DFT results

gaseous HfCl4, 10 Pa in 100 Pa of N2 / PBE0-D3(BJ) (remark: not checked against measurements) / log10 of the equilibrium fraction of formula units that are monomers (100 °C) 0.0 / log10 of the equilibrium fraction of formula units that are monomers (200 °C) 0.0 / log10 of the equilibrium fraction of formula units that are monomers (300 °C) 0.0 / log10 of the equilibrium fraction of formula units that are monomers (400 °C) 0.0